DFT results

Q: What does r2SCAN ΔSCF on HSE06 geometries give for a Si atom (bonded to 4 O at 1.56 to 1.87 Å; 1.6 Å from the defect's centre; 4.6 Å into the amorphous SiO2 from the interface) at an O vacancy (charge +2; 5.7 Å into the amorphous SiO2 from the interface) in a stack of orthorhombic Hf0.5Zr0.5O2(100) on amorphous SiO2 (remark: atoms' shifts narrowly missed their lab check; one small model of the interface; the alloy is an ordered stand-in; includes a wider rearrangement of the stack; the frozen core made Si's shifts 12% too large in test molecules)?
A: The EB(Si 2p, with defect) − EB(Si 2p, same atom without defect) is 1.87 eV.

Q: What does r2SCAN ΔSCF on HSE06 geometries give for a Si atom (bonded to 4 O at 1.62 to 1.67 Å; 5.1 Å from the defect's centre; 0.6 Å into the amorphous SiO2 from the interface) at interstitial H (charge +1; 0.6 Å into the amorphous SiO2 from the interface) in a stack of monoclinic HfO2(001) on amorphous SiO2 (remark: atoms' shifts narrowly missed their lab check; one small model of the interface; the frozen core made Si's shifts 12% too large in test molecules)?
A: The EB − ⟨EB⟩ for Si 2p (average taken inside the amorphous SiO2 without the defect) is 0.13 eV.

Task: estimate the r2SCAN ΔSCF on HSE06 geometries result for a Si atom (bonded to 1 H at 1.68 Å and 4 Si at 2.35 to 2.51 Å; bonded to the added H; 7.8 Å into the Si from the other interface) at interstitial H (charge -1; 8.8 Å into the Si from the interface) in a stack of SiO2 on Si(001) under 1.5% biaxial tension (remark: atoms' shifts narrowly missed their lab check; one small model of the interface; the frozen core made Si's shifts 12% too large in test molecules).
Answer: BE(Si 2p) − mean BE(Si 2p inside defect-free Si) -0.48 eV

Task: estimate the r2SCAN ΔSCF on HSE06 geometries result for a Si atom (bonded to 3 C at 1.97 to 2.01 Å; 3.0 Å from the defect's centre; 0.5 Å into the 4H-SiC from the interface at the Si face (0001) of 4H-SiC) at an O vacancy with added H (charge -1; 1.6 Å into the amorphous SiO2 from the interface at the Si face (0001) of 4H-SiC) in a stack of nitrided SiO2 on the polar faces of 4H-SiC (remark: atoms' shifts narrowly missed their lab check; one small model of the interface; a lower structure may be missing; the frozen core made Si's shifts 12% too large in test molecules).
Answer: EB(Si 2p, with defect) − EB(Si 2p, same atom without defect) -2.65 eV